Computed values

| crystal | symmetry | method | result |
|---|---|---|---|
| Ta2N3 | No. 115 | r2SCAN | phonon-limited electrical resistivity at 300 K in the lowest-resistivity direction 46.85 micro-ohm cm; ratio of the largest to the smallest principal resistivity 4.33; phonon contribution to the resistivity at 77 K (Ziman formula, r2SCAN meta-GGA) 8.60 micro-ohm cm; phonon-limited (1/ρ)(dρ/dT) at T = 300 K from r2SCAN 0.40 % per K; τ_Drude (300 K, r2SCAN) 4.8 fs; unscreened plasma frequency ωp from the r²SCAN functional 4.03 eV |
| Li5Si | P6/mmm | PBEsol | phonon-limited electrical resistivity at 300 K in the lowest-resistivity direction 28.34 micro-ohm cm; ratio of the largest to the smallest principal resistivity 1.36; Ziman resistivity ρe-ph at T = 77 K 3.46 micro-ohm cm; phonon-limited (1/ρ)(dρ/dT) at T = 300 K 0.39 % per K; Drude relaxation time at 300 K 7.8 fs; ħω_p (PBEsol) 4.49 eV |
| Ta2AlC MAX phase | No. 194 | r2SCAN | phonon-limited electrical resistivity at 300 K in the lowest-resistivity direction 9.69 micro-ohm cm |
| CrB-type YGe | Cmcm | PBEsol | phonon-limited electrical resistivity at 300 K in the lowest-resistivity direction 12.46 micro-ohm cm; ratio of the largest to the smallest principal resistivity 6.54; Ziman resistivity ρe-ph at T = 77 K 3.77 micro-ohm cm; phonon-limited (1/ρ)(dρ/dT) at T = 300 K 0.36 % per K; Drude relaxation time at 300 K 13.7 fs; ħω_p (PBEsol) 3.77 eV |
| SrPdH3 | Pm-3m | PBEsol | phonon-limited electrical resistivity at 300 K in the lowest-resistivity direction 4.93 micro-ohm cm; ratio of the largest to the smallest principal resistivity 1.00; Ziman resistivity ρe-ph at T = 77 K 0.23 micro-ohm cm; phonon-limited (1/ρ)(dρ/dT) at T = 300 K 0.77 % per K; Drude relaxation time at 300 K 31.9 fs; ħω_p (PBEsol) 5.58 eV |
| K2Cd2SnP | P4/nmm | PBEsol | phonon-limited electrical resistivity at 300 K in the lowest-resistivity direction 27.32 micro-ohm cm; ratio of the largest to the smallest principal resistivity 510.05; Ziman resistivity ρe-ph at T = 77 K 9.34 micro-ohm cm; phonon-limited (1/ρ)(dρ/dT) at T = 300 K 0.34 % per K; Drude relaxation time at 300 K 12.0 fs; ħω_p (PBEsol) 3.15 eV |
| ThAuSn | No. 44 | PBEsol | phonon-limited electrical resistivity at 300 K in the lowest-resistivity direction 74.14 micro-ohm cm; ratio of the largest to the smallest principal resistivity 1.74; Ziman resistivity ρe-ph at T = 77 K 22.74 micro-ohm cm; phonon-limited (1/ρ)(dρ/dT) at T = 300 K 0.34 % per K; Drude relaxation time at 300 K 18.1 fs; ħω_p (PBEsol) 1.63 eV |
| NbMoH4 | No. 123 | r2SCAN | phonon-limited electrical resistivity at 300 K in the lowest-resistivity direction 17.89 micro-ohm cm |
| Pt3CdIn2 | P6/mmm | r2SCAN | phonon-limited electrical resistivity at 300 K in the lowest-resistivity direction 5.12 micro-ohm cm; ratio of the largest to the smallest principal resistivity 4.34; phonon contribution to the resistivity at 77 K (Ziman formula, r2SCAN meta-GGA) 2.16 micro-ohm cm; phonon-limited (1/ρ)(dρ/dT) at T = 300 K from r2SCAN 0.35 % per K; τ_Drude (300 K, r2SCAN) 14.1 fs; unscreened plasma frequency ωp from the r²SCAN functional 5.74 eV |
| Zr2SiAs3 | P-4m2 | PBEsol | phonon-limited electrical resistivity at 300 K in the lowest-resistivity direction 19.30 micro-ohm cm; ratio of the largest to the smallest principal resistivity 5.56; Ziman resistivity ρe-ph at T = 77 K 3.44 micro-ohm cm; phonon-limited (1/ρ)(dρ/dT) at T = 300 K 0.38 % per K; Drude relaxation time at 300 K 13.5 fs; ħω_p (PBEsol) 3.70 eV |
| BaTlSn4 | No. 191 | PBEsol | phonon-limited electrical resistivity at 300 K in the lowest-resistivity direction 21.30 micro-ohm cm; ratio of the largest to the smallest principal resistivity 2.35; Ziman resistivity ρe-ph at T = 77 K 6.00 micro-ohm cm; phonon-limited (1/ρ)(dρ/dT) at T = 300 K 0.34 % per K; Drude relaxation time at 300 K 5.8 fs; ħω_p (PBEsol) 5.67 eV |
| ordered Zr0.5Ti1.5As | No. 139 | r2SCAN | phonon-limited electrical resistivity at 300 K in the lowest-resistivity direction 17.56 micro-ohm cm; ratio of the largest to the smallest principal resistivity 5.01; phonon contribution to the resistivity at 77 K (Ziman formula, r2SCAN meta-GGA) 2.55 micro-ohm cm; phonon-limited (1/ρ)(dρ/dT) at T = 300 K from r2SCAN 0.39 % per K; τ_Drude (300 K, r2SCAN) 16.4 fs; unscreened plasma frequency ωp from the r²SCAN functional 3.53 eV |
| Os2AgAu2Al3 | No. 99 | r2SCAN | phonon-limited electrical resistivity at 300 K in the lowest-resistivity direction 8.48 micro-ohm cm; ratio of the largest to the smallest principal resistivity 3.72; phonon contribution to the resistivity at 77 K (Ziman formula, r2SCAN meta-GGA) 2.02 micro-ohm cm; phonon-limited (1/ρ)(dρ/dT) at T = 300 K from r2SCAN 0.361 % per K; τ_Drude (300 K, r2SCAN) 14.5 fs; unscreened plasma frequency ωp from the r²SCAN functional 5.48 eV |
| SrBeSi | No. 187 | r2SCAN | phonon-limited electrical resistivity at 300 K in the lowest-resistivity direction 43.38 micro-ohm cm |
| HfSiSe | No. 129 | PBEsol | phonon-limited electrical resistivity at 300 K in the lowest-resistivity direction 13.78 micro-ohm cm; ratio of the largest to the smallest principal resistivity 3.31; Ziman resistivity ρe-ph at T = 77 K 2.17 micro-ohm cm; phonon-limited (1/ρ)(dρ/dT) at T = 300 K 0.39 % per K; Drude relaxation time at 300 K 31.6 fs; ħω_p (PBEsol) 2.94 eV |
| Ni2SbTe2 | R3m | PBEsol | phonon-limited electrical resistivity at 300 K in the lowest-resistivity direction 21.66 micro-ohm cm; ratio of the largest to the smallest principal resistivity 3.36; Ziman resistivity ρe-ph at T = 77 K 5.37 micro-ohm cm; phonon-limited (1/ρ)(dρ/dT) at T = 300 K 0.35 % per K; Drude relaxation time at 300 K 11.2 fs; ħω_p (PBEsol) 3.94 eV |
| SrAg5 | No. 191 | PBEsol | phonon-limited electrical resistivity at 300 K in the lowest-resistivity direction 4.70 micro-ohm cm; ratio of the largest to the smallest principal resistivity 1.99; Ziman resistivity ρe-ph at T = 77 K 1.51 micro-ohm cm; phonon-limited (1/ρ)(dρ/dT) at T = 300 K 0.34 % per K; Drude relaxation time at 300 K 17.1 fs; ħω_p (PBEsol) 6.39 eV |
| H-phase Ti2CS | - | PBEsol | phonon-limited electrical resistivity at 300 K in the lowest-resistivity direction 14.10 micro-ohm cm; ratio of the largest to the smallest principal resistivity 1.18; Ziman resistivity ρe-ph at T = 77 K 0.67 micro-ohm cm; phonon-limited (1/ρ)(dρ/dT) at T = 300 K 0.48 % per K; Drude relaxation time at 300 K 42.2 fs; ħω_p (PBEsol) 2.79 eV |
| Zr2NH | No. 156 | PBEsol | phonon-limited electrical resistivity at 300 K in the lowest-resistivity direction 15.70 micro-ohm cm; ratio of the largest to the smallest principal resistivity 1.28; Ziman resistivity ρe-ph at T = 77 K 1.69 micro-ohm cm; phonon-limited (1/ρ)(dρ/dT) at T = 300 K 0.429 % per K; Drude relaxation time at 300 K 21.8 fs; ħω_p (PBEsol) 3.49 eV |
| CsRh2Sb2 | No. 139 | r2SCAN | phonon-limited electrical resistivity at 300 K in the lowest-resistivity direction 20.28 micro-ohm cm |
| LiNi4Sn5 | No. 187 | PBEsol | phonon-limited electrical resistivity at 300 K in the lowest-resistivity direction 7.27 micro-ohm cm; ratio of the largest to the smallest principal resistivity 13.50; Ziman resistivity ρe-ph at T = 77 K 1.90 micro-ohm cm; phonon-limited (1/ρ)(dρ/dT) at T = 300 K 0.355 % per K; Drude relaxation time at 300 K 15.6 fs; ħω_p (PBEsol) 5.46 eV |
| Li2Pt | No. 164 | r2SCAN | phonon-limited electrical resistivity at 300 K in the lowest-resistivity direction 2.77 micro-ohm cm; ratio of the largest to the smallest principal resistivity 5.50; phonon contribution to the resistivity at 77 K (Ziman formula, r2SCAN meta-GGA) 1.07 micro-ohm cm; phonon-limited (1/ρ)(dρ/dT) at T = 300 K from r2SCAN 0.371 % per K; τ_Drude (300 K, r2SCAN) 23.0 fs; unscreened plasma frequency ωp from the r²SCAN functional 5.90 eV |
| PtCdIn | No. 216 | PBEsol | phonon-limited electrical resistivity at 300 K in the lowest-resistivity direction 5.45 micro-ohm cm; ratio of the largest to the smallest principal resistivity 1.00; electrical resistivity of a square nanowire 8 nm wide at 300 K 17.8 micro-ohm cm |
| LiPt2Zn | P4/mmm | PBEsol | phonon-limited electrical resistivity at 300 K in the lowest-resistivity direction 3.83 micro-ohm cm; ratio of the largest to the smallest principal resistivity 1.01; Ziman resistivity ρe-ph at T = 77 K 0.74 micro-ohm cm; phonon-limited (1/ρ)(dρ/dT) at T = 300 K 0.36 % per K; Drude relaxation time at 300 K 27.8 fs; ħω_p (PBEsol) 6.76 eV |
| La2IrI | R-3m | PBEsol | phonon-limited electrical resistivity at 300 K in the lowest-resistivity direction 42.79 micro-ohm cm; ratio of the largest to the smallest principal resistivity 10.94; Ziman resistivity ρe-ph at T = 77 K 13.44 micro-ohm cm; phonon-limited (1/ρ)(dρ/dT) at T = 300 K 0.34 % per K; Drude relaxation time at 300 K 17.5 fs; ħω_p (PBEsol) 2.13 eV |
| TlTa2Se4 | No. 164 | PBEsol | phonon-limited electrical resistivity at 300 K in the lowest-resistivity direction 92.70 micro-ohm cm; ratio of the largest to the smallest principal resistivity 4.53; electrical resistivity of a square nanowire 8 nm wide at 300 K 111.0 micro-ohm cm |
| PtSc2N2 | No. 139 | r2SCAN | phonon-limited electrical resistivity at 300 K in the lowest-resistivity direction 7.16 micro-ohm cm; ratio of the largest to the smallest principal resistivity 6.13; phonon contribution to the resistivity at 77 K (Ziman formula, r2SCAN meta-GGA) 1.45 micro-ohm cm; phonon-limited (1/ρ)(dρ/dT) at T = 300 K from r2SCAN 0.40 % per K; τ_Drude (300 K, r2SCAN) 54.0 fs; unscreened plasma frequency ωp from the r²SCAN functional 3.02 eV |
| rammelsbergite (NiAs2) | Pnnm | PBEsol | phonon-limited electrical resistivity at 300 K in the lowest-resistivity direction 14.60 micro-ohm cm; ratio of the largest to the smallest principal resistivity 1.24; Ziman resistivity ρe-ph at T = 77 K 2.28 micro-ohm cm; phonon-limited (1/ρ)(dρ/dT) at T = 300 K 0.37 % per K; Drude relaxation time at 300 K 15.2 fs; ħω_p (PBEsol) 4.49 eV |
| CoTe2 | No. 166 | r2SCAN | phonon-limited electrical resistivity at 300 K in the lowest-resistivity direction 31.02 micro-ohm cm; ratio of the largest to the smallest principal resistivity 6.45; phonon contribution to the resistivity at 77 K (Ziman formula, r2SCAN meta-GGA) 8.18 micro-ohm cm; phonon-limited (1/ρ)(dρ/dT) at T = 300 K from r2SCAN 0.352 % per K; τ_Drude (300 K, r2SCAN) 8.1 fs; unscreened plasma frequency ωp from the r²SCAN functional 3.74 eV |
| Ni3InSnS2 | R-3m | PBEsol | phonon-limited electrical resistivity at 300 K in the lowest-resistivity direction 21.09 micro-ohm cm; ratio of the largest to the smallest principal resistivity 2.66; Ziman resistivity ρe-ph at T = 77 K 4.17 micro-ohm cm; phonon-limited (1/ρ)(dρ/dT) at T = 300 K 0.37 % per K; Drude relaxation time at 300 K 13.3 fs; ħω_p (PBEsol) 3.72 eV |
| CaCuZnSi2 | No. 119 | PBEsol | phonon-limited electrical resistivity at 300 K in the lowest-resistivity direction 9.97 micro-ohm cm; ratio of the largest to the smallest principal resistivity 1.30; electrical resistivity of a square nanowire 8 nm wide at 300 K 30.2 micro-ohm cm |
| ThTe | No. 194 | PBEsol | phonon-limited electrical resistivity at 300 K in the lowest-resistivity direction 17.21 micro-ohm cm; ratio of the largest to the smallest principal resistivity 2.25; electrical resistivity of a square nanowire 8 nm wide at 300 K 31.8 micro-ohm cm |